DFT results

Ag2CdSnSe3Te in Cm
functional: r²SCAN
shear modulus (Hill average): 12.94 GPa
Young's modulus (Hill average): 35.57 GPa
Poisson's ratio (Hill average): 0.374
longitudinal speed of sound in a polycrystal: 3.350 km/s
transverse speed of sound in a polycrystal: 1.503 km/s
elastic Debye temperature: 163.6 K

CaEuMg4Cu4 in P-1
functional: PET-OMat-S (machine-learned potential)
shear modulus (Hill average): 18.19 GPa
Young's modulus (Hill average): 47.71 GPa
Poisson's ratio (Hill average): 0.311
longitudinal speed of sound in a polycrystal: 3.999 km/s
transverse speed of sound in a polycrystal: 2.094 km/s
elastic Debye temperature: 249.8 K

In3GaAlSb5 in Imm2
functional: PET-MAD-S 1.6 (machine-learned potential)
shear modulus (Hill average): 23.21 GPa
Young's modulus (Hill average): 59.38 GPa
Poisson's ratio (Hill average): 0.279
Vickers hardness (empirical estimate): 3.505 GPa
longitudinal speed of sound in a polycrystal: 3.764 km/s
transverse speed of sound in a polycrystal: 2.083 km/s

FeCo2Rh in C2/m
functional: PET-OMat-S (machine-learned potential)
shear modulus (Hill average): 99.54 GPa
Young's modulus (Hill average): 225.2 GPa
energy relative to the I-4m2 structure: 17.99 meV/atom
Poisson's ratio (Hill average): 0.131
longitudinal speed of sound in a polycrystal: 4.853 km/s
transverse speed of sound in a polycrystal: 3.161 km/s

Cs2InI5 in P4/mmm
functional: LDA
shear modulus (Hill average): 4.06 GPa
Young's modulus (Hill average): 11.06 GPa
elastic constant C11: 29.08 GPa
elastic constant C12: 3.20 GPa
elastic constant C13: 5.00 GPa

Ba6Tc2N6O in R-3
functional: PBEsol
shear modulus (Hill average): 28.03 GPa
Young's modulus (Hill average): 72.15 GPa
elastic constant C11: 115.5 GPa
elastic constant C12: 42.00 GPa
elastic constant C13: 31.85 GPa
elastic constant C33: 78.40 GPa

WGaP in C2
functional: MACE-MPA-0 (machine-learned potential)
shear modulus (Hill average): 68.73 GPa
Young's modulus (Hill average): 181.4 GPa
Poisson's ratio (Hill average): 0.320
longitudinal speed of sound in a polycrystal: 4.853 km/s
transverse speed of sound in a polycrystal: 2.499 km/s
elastic Debye temperature: 343.2 K

CrAg5P in P4/mmm
functional: MACE-MPA-0 (machine-learned potential)
remark: not the ground state
shear modulus (Hill average): 25.79 GPa
Young's modulus (Hill average): 69.53 GPa
elastic constant C11: 103.6 GPa
elastic constant C12: 55.81 GPa
elastic constant C13: 65.84 GPa
elastic constant C33: 107.0 GPa

Al2NbW5 in Cmmm
functional: PET-MAD-S 1.6 (machine-learned potential)
shear modulus (Hill average): 80.19 GPa
Young's modulus (Hill average): 214.2 GPa
Poisson's ratio (Hill average): 0.335
longitudinal speed of sound in a polycrystal: 4.803 km/s
transverse speed of sound in a polycrystal: 2.390 km/s
elastic Debye temperature: 318.4 K

PtPd15 in P-6m2
functional: SevenNet-l3i5 (machine-learned potential)
shear modulus (Hill average): 49.88 GPa
Young's modulus (Hill average): 136.2 GPa
elastic constant C11: 249.7 GPa
elastic constant C12: 150.7 GPa
elastic constant C13: 114.5 GPa
elastic constant C33: 260.3 GPa

K9NTe3 in Pm-3m
functional: PET-MAD-S 1.6 (machine-learned potential)
shear modulus (Hill average): 7.85 GPa
Young's modulus (Hill average): 20.33 GPa
elastic constant C11: 27.97 GPa
elastic constant C12: 10.77 GPa
elastic constant C44: 7.39 GPa
Poisson's ratio (Hill average): 0.295

Sb2STe2 in P2/m
functional: SevenNet-0+D3(BJ) (machine-learned potential)
shear modulus (Hill average): 11.83 GPa
Young's modulus (Hill average): 32.54 GPa
Poisson's ratio (Hill average): 0.376

Ag4Bi in C2/m, at the lattice parameters of Ag4Sn
functional: PET-MAD-S 1.6 (machine-learned potential)
remark: doubtful
shear modulus (Hill average): 17.79 GPa
Young's modulus (Hill average): 50.28 GPa
Poisson's ratio (Hill average): 0.413
longitudinal speed of sound in a polycrystal: 3.251 km/s
transverse speed of sound in a polycrystal: 1.250 km/s
elastic Debye temperature: 159.1 K

InB6N4P3 in Imm2
functional: PET-OMat-S (machine-learned potential)
shear modulus (Hill average): 143.6 GPa
Young's modulus (Hill average): 347.7 GPa
Poisson's ratio (Hill average): 0.210
Vickers hardness (empirical estimate): 21.69 GPa
longitudinal speed of sound in a polycrystal: 9.784 km/s
transverse speed of sound in a polycrystal: 5.927 km/s

Sn4N5 in C2/m
functional: MACE-MPA-0 (machine-learned potential)
shear modulus (Hill average): 47.23 GPa
Young's modulus (Hill average): 125.8 GPa
Poisson's ratio (Hill average): 0.332
longitudinal speed of sound in a polycrystal: 5.090 km/s
transverse speed of sound in a polycrystal: 2.552 km/s
elastic Debye temperature: 354.8 K

Ag2CuSiTe4 in I-42m
functional: MACE-MPA-0 (machine-learned potential)
shear modulus (Hill average): 12.11 GPa
Young's modulus (Hill average): 33.02 GPa
elastic constant C11: 48.41 GPa
elastic constant C12: 33.22 GPa
elastic constant C13: 36.55 GPa
elastic constant C33: 55.96 GPa

Cd2CoC10N4O8H14Cl4 in P-1
functional: PBEsol
remark: doubtful
shear modulus (Hill average): 8.50 GPa
Young's modulus (Hill average): 22.04 GPa
Poisson's ratio (Hill average): 0.296
longitudinal speed of sound in a polycrystal: 3.505 km/s
transverse speed of sound in a polycrystal: 1.888 km/s
elastic Debye temperature: 273.8 K

Cu2GaBSe4 in Ama2
functional: PET-OMat-S (machine-learned potential)
shear modulus (Hill average): 31.40 GPa
Young's modulus (Hill average): 81.73 GPa
Poisson's ratio (Hill average): 0.301
longitudinal speed of sound in a polycrystal: 4.505 km/s
transverse speed of sound in a polycrystal: 2.402 km/s
elastic Debye temperature: 294.5 K

Fe3Pt in Immm
functional: PET-OMat-S (machine-learned potential)
shear modulus (Hill average): 57.74 GPa
Young's modulus (Hill average): 154.8 GPa
Poisson's ratio (Hill average): 0.340
longitudinal speed of sound in a polycrystal: 4.533 km/s
transverse speed of sound in a polycrystal: 2.231 km/s
elastic Debye temperature: 317.4 K

In8P7Sb in P-4m2
functional: PBEsol
shear modulus (Hill average): 30.29 GPa
Young's modulus (Hill average): 78.28 GPa
elastic constant C11: 110.0 GPa
elastic constant C12: 29.08 GPa
elastic constant C13: 49.61 GPa

In4AlAs3Sb2 in Imm2
functional: r²SCAN
shear modulus (Hill average): 27.74 GPa
Young's modulus (Hill average): 71.00 GPa
Poisson's ratio (Hill average): 0.280
Vickers hardness (empirical estimate): 4.189 GPa
longitudinal speed of sound in a polycrystal: 4.133 km/s

InGa7Se7S in P3m1
functional: PET-OMAD-S+D3(BJ) (machine-learned potential)
shear modulus (Hill average): 21.66 GPa
Young's modulus (Hill average): 54.66 GPa
elastic constant C11: 92.57 GPa
elastic constant C12: 30.01 GPa
elastic constant C13: 14.76 GPa
elastic constant C33: 55.83 GPa

Co3PtNi2 in P3m1
functional: EAM (force field)
shear modulus (Hill average): 61.57 GPa
Young's modulus (Hill average): 165.5 GPa
elastic constant C11: 274.6 GPa
elastic constant C12: 134.7 GPa
elastic constant C13: 116.1 GPa
elastic constant C33: 305.9 GPa

Ag3NbSeTe3 in Ima2, 42% unlike-species pairs, Cm ordering
functional: MACE-MPA-0 (machine-learned potential)
shear modulus (Hill average): 10.51 GPa
Young's modulus (Hill average): 26.92 GPa
highest zone-centre vibration of the computed cell: 257.7 cm⁻¹
energy relative to the R3m order: 2.655 meV/atom
Poisson's ratio (Hill average): 0.281
longitudinal speed of sound in a polycrystal: 2.502 km/s